Simulation summary

Formula	Space group	Functional	Result
Tl$_2$BaNbBr$_8$	P2/m	r²SCAN+rVV10	CB effective mass m$_e$* at 10° from the a* direction 1.6 mₑ; m$_e$* at 10° from c 3.0 mₑ; electron effective mass along b 5.3 mₑ
C10H17Br2N3	P21	r²SCAN+rVV10	electron effective mass along b 4.0 mₑ